DFT results

1. monoclinic BaBiO3 (10-1)/sulvanite-type Cu3TaTe4 (110): r²SCAN+rVV10 with HSE06 band edges valence band offset ΔEv (positive if lower in the substrate) 0.67 eV, conduction band offset ΔEc (positive if lower in the substrate) -0.38 eV
2. hexagonal InN (11-20)/half-Heusler VFeSb (110): r²SCAN+rVV10 with HSE06 band edges valence band offset ΔEv (positive if lower in the substrate) -0.68 eV, conduction band offset ΔEc (positive if lower in the substrate) -1.44 eV
3. rhombohedral InSe (0001)/rhombohedral Sr2NBr (0001): r²SCAN+rVV10 with HSE06 band edges valence band offset ΔEv (positive if lower in the substrate) 0.22 eV, conduction band offset ΔEc (positive if lower in the substrate) -1.53 eV
4. monoclinic V2O5 (001)/chalcopyrite MgGeAs2 (100): r²SCAN+rVV10 with HSE06 band edges valence band offset ΔEv (positive if lower in the substrate) -2.41 eV, conduction band offset ΔEc (positive if lower in the substrate) -1.09 eV